Simulation summary

MgTiVB6 [#187] was studied in DFT (PBE), where its formation energy equals -0.61 eV/atom.